Simulation summary

PBEsol run on CdAt3 (space group No. 5) (remark: without LO-TO splitting) finished: ω_max(Γ) = 137 cm-1
HSE06 run on FrTl2NbSe3S (space group No. 8) (remark: doubtful: it includes the strain energy of another functional's geometry) finished: energy of mixing ΔE_mix (reference states: FrTl2NbS4 and FrTl2NbSe4, both in space group I-42m) = -3.421 meV atom⁻¹